r²SCAN run on BiCuHfS₄ (Imma, No. 74) finished: computed direct-gap volume deformation potential aV = 4.06 eV, bulk modulus of elasticity = 69.2 GPa
r²SCAN run on Sc₆GaAs₂S₃ (C2/m, No. 12) finished: atomic volume = 19.2 Å³ per atom
r²SCAN run on Sc₃HfGeSi₇ (Pmm2, No. 25) finished: DOS(EF) = 0.29 per eV per atom
r2SCAN+U+rVV10 run on CuCo₂Br₆ (C2/c, No. 15) finished: E above hull = 79 meV/atom, mass density = 4.39 g cm⁻³
r²SCAN run on FeCo₄Al₅ (P4/mmm, No. 123) (remark: With all its spins parallel, the crystal lies 19 meV per spin above this order in r2SCAN, which is far more than in the model. So its spins don't follow the model, and none of these values can be relied on) finished: mean Fe spin moment together with the spin it induces in its surroundings = 2.08 Bohr magnetons
r²SCAN run on MgMoRh₆ (P4/mmm, No. 123) finished: hyperbolic spectral bandwidth Δ(ħω) = 0.00 eV, avg. Im ε_inter for λ from 800 to 2500 nm = 68
r²SCAN run on LaNd3O6 (R-3) finished: shortest Nd–O bond length = 2.33 Å, shortest La–O bond length = 2.39 Å
r²SCAN run on Zr3Ni2RuGa3 (P-62m) finished: DOS(EF) = 0.30 per eV per atom
r²SCAN run on TiTa3Mn4 (P4/mmm) (remark: metallic, and in good metals electrons carry most of the heat) finished: K/G = 2.27, longitudinal sound velocity = 5.44 km s⁻¹, transverse acoustic velocity = 2.87 km s⁻¹, mean sound velocity vm = 3.21 km s⁻¹, Debye temperature (ΘD) = 397 K, minimum phonon thermal conductivity = 1.1 W/m·K
r²SCAN run on Rh₃Al₅ (Cmmm, No. 65) finished: interband ε2 at 3 eV = 14, interband ε2 at 5 eV = 11
r2SCAN+rVV10 shifted to the HSE06 gap run on Fr2Rb2CdSb2 (R-3m) finished: ordinary index no at 589 nm (E ⊥ c) = 2.63, real part of the refractive index for E ∥ c at 589 nm = 4.12
r²SCAN run on AgZn₂ (Cmcm, No. 63) finished: bulk resistivity times mean free path along the axis where the product is largest = 10.9 ×10⁻¹⁶ Ω m²